Cu2O(SeO4) in C2/m; r²SCAN; energy separation to the next valence band of the same spin 0.00 eV
Ba6AuP2 in C2/m; r2SCAN+rVV10; Fermi-level DOS projected onto Ba 5d orbitals (per eV per Ba atom) 0.41; Fermi-level DOS projected onto Au 5d orbitals (per eV per Au atom) 0.010; Fermi-level DOS projected onto P 3p orbitals (per eV per P atom) 0.11